Relaxed structures from a DFT study of the aqueous cleavage of the Ga-O bond of Ga(OH)2(H2O)-OZn(OH)(H2O)2 (a cluster model of an oxide of In, Ga, Zn or Sn, such as IGZO or ITO) by HF2⁻; 3 further explicit waters

They can include metastable forms and fragments. Learned potentials proposed many of the starting structures.

An intermediate (2 F, 1 Ga, 16 H, 10 O and 1 Zn atoms, charge -1, singlet), relaxed in B3LYP-D4 in a continuum of water:
30
pbc="F F F"
O 1.483 -2.49 1.519
Zn 0.416 -1.018 0.816
O 1.431 0.546 2.003
O -1.328 -0.493 1.815
O 0.876 0.059 -0.825
Ga -0.32 0.894 -2.074
O 0.226 1.107 -3.848
O -1.995 1.49 -1.451
O -0.804 -2.354 -0.393
F 0.485 2.627 -1.559
F -1.065 -0.871 -2.492
O 1.201 -4.275 -0.362
O -1.917 1.982 1.168
O 0.698 2.948 0.998
H 2.363 -2.192 1.788
H 1.173 0.516 2.937
H 1.193 1.459 1.69
H -2.072 -1.036 1.509
H -1.586 0.463 1.614
H 0.668 1.963 -3.938
H -2.65 0.793 -1.605
H -0.225 -3.129 -0.575
H -0.932 -1.876 -1.258
H 0.67 2.894 0
H 1.416 -3.657 0.41
H 0.956 -5.12 0.042
H -1.057 2.446 1.262
H 1.553 0.711 -0.592
H 1.137 3.781 1.221
H -1.993 1.832 0.179

An intermediate (2 F, 1 Ga, 16 H, 10 O and 1 Zn atoms, charge -1, singlet), relaxed in B3LYP-D4 in a continuum of water:
30
pbc="F F F"
O 1.588 -1.057 -1.545
Zn 0.024 0.388 -1.068
O -0.819 0.211 -3.025
O -1.199 -1.299 -0.476
O 0.812 0.675 0.831
Ga -0.244 0.26 2.385
O 0.135 0.967 4.08
O -1.864 -0.668 2.002
O 0.801 -1.376 2.647
F 0.517 1.931 -4.258
F -1.261 1.97 1.95
O 1.003 -2.746 0.449
O 1.314 1.912 -1.88
O -1.507 1.797 -0.578
H 1.56 -1.744 -0.828
H -0.324 0.864 -3.63
H 0.943 -2.271 1.349
H -0.579 -2.035 -0.286
H -1.567 -1.082 0.435
H -0.306 1.825 4.161
H -2.586 -0.022 1.968
H 0.476 -1.882 3.405
H -0.677 -0.67 -3.403
H 2.469 -0.655 -1.497
H -1.486 1.921 0.421
H 1.317 -3.645 0.619
H 1.167 2.77 -1.454
H 1.059 2.03 -2.857
H 1.629 0.158 0.871
H -2.396 1.473 -0.789

The products' complex (2 F, 1 Ga, 16 H, 10 O and 1 Zn atoms, charge -1, singlet), relaxed in B3LYP-D4 in a continuum of water:
30
pbc="F F F"
O 2.584 1.571 0.44
Zn 0.972 0.232 1.155
O -0.738 -1.015 1.749
O 1.116 -0.833 -0.615
O 1.883 -0.247 2.799
Ga -2.445 -0.386 -1.488
O -1.635 0.256 -3.023
O -2.625 0.982 -0.247
O -1.41 -1.757 -0.766
F -4.099 -1.076 -1.886
F 1.071 3.047 -0.996
O -0.305 1.787 0.778
O 0.966 0.958 -2.598
O 0.862 -2.57 3.401
H 2.125 2.211 -0.183
H -1.094 -1.436 0.928
H -0.35 -1.736 2.296
H 2.829 -0.051 2.757
H 0.252 -1.305 -0.749
H -2.152 0.964 -3.435
H -3.19 0.721 0.496
H 3.236 1.098 -0.098
H -1.64 -2.638 -1.097
H 0.013 0.771 -2.792
H -1.183 1.48 0.404
H 0.114 2.364 0.075
H 1.155 -0.184 -1.377
H 0.972 1.795 -2.065
H 1.325 -3.275 2.924
H 1.392 -1.729 3.215
